DFT results

Q: What does PBEsol give for Mg2TiGeO6 in R3 ((0001) plane strained biaxially by +1.5%, remaining dimensions unchanged) (remark: doubtful)?
A: The hole mass (harmonic mean over directions) is 1.808 m_e.

Task: estimate the LDA result for Hf3Cu4Ga2 in P-62m.
Answer: density of states within about 0.2 eV of the Fermi level 0.491 states/eV per atom

Task: estimate the optB88-vdW result for C in Fmmm (-1% strain applied along the [100] axis).
Answer: energy relative to the unstrained cell 2.831 meV/atom and uniaxial stress, positive in tension -10.28 GPa

Q: What does PBEsol give for NiFe in C2/m (-1.5% isotropic strain within the (001) plane)?
A: The lattice constant a is 8.075 Å, the lattice constant b is 2.440 Å, the lattice constant c is 4.372 Å, the density is 8.945 g/cm³, the mean distance to the nearest neighbour is 2.390 Å and the shortest distance from Fe to its first shell of neighbours is 2.390 Å.
When unstrained NiFe (tetrataenite, P4/mmm) is measured, the density is 8.275 g/cm³ (calculated from cell).